First-principles data

Task: estimate the HSE06 result for the (010) face of C10H8CdClN3O2 in P-1 (outermost layer Cl, subsurface 2 H, from the bulk band edges).
Answer: ionization potential 7.1 eV

Q: What does HSE06 give for the (-111) face of FeNbF6 in P-1 (outermost layer F, subsurface 2 F, from the bulk band edges)?
A: The ionization potential is 6.2 eV.